Simulation summary

* (010)-oriented CdBeTe2 surface [Pmc21], terminated by Cd over Te: r2SCAN+rVV10 mean in-plane tensile surface stress 0.1 N/m
* Ti2RhIrAs2 [Pm], N incorporated on the As sublattice, at (0.12, 0.5, 0.88) on the 1b Wyckoff position: r2SCAN with HSE06 band edges number of singly occupied orbitals in the 0 charge state 0.00, number of singly occupied orbitals in the -1 charge state 1, number of singly occupied orbitals in the -2 charge state 2, number of singly occupied orbitals in the -3 charge state 1, number of singly occupied orbitals in the -4 charge state 0.00
* (100)-oriented Sr2ZnBiN surface [P21/m], terminated by N over 2 Sr, from the bulk band edges: HSE06 hybrid DFT conduction band minimum below the vacuum level 1.4 eV
* SrAs2O6 [P-31m], As vacancy: r2SCAN with HSE06 band edges E_ZPL (electron capture, initial charge 0) 3.00 eV, relaxation energy E_rel (electron capture, initial charge 0) 2.56 eV
* Ga3O3(PO4) [R3m], Si incorporated on the Ga sublattice: HSE06 hybrid DFT (+1/0) donor level above the valence band 5.37 eV, (+1/0) donor level below the conduction band 0.06 eV
* (001)-oriented Pd5Ge surface [C2/m], terminated by half a plane of Pd over Pd and Pd: r2SCAN meta-GGA workfunction 4.8 eV
* CaMg3SiN4 [I41/a], Al incorporated on the Mg sublattice, 16f (0.03, 0.09, 0.56): DD-RSH-CAM (+1/0) donor level above the valence band 4.05 eV, (+1/0) donor level below the conduction band 0.30 eV, (0/-1) acceptor level above the valence band 4.22 eV, (0/-1) acceptor level below the conduction band 0.13 eV
* (110)-oriented rock-salt rubidium fluoride surface, terminated by RbF over RbF, from the bulk band edges: HSE06 hybrid DFT valence band maximum below the vacuum level 7.3 eV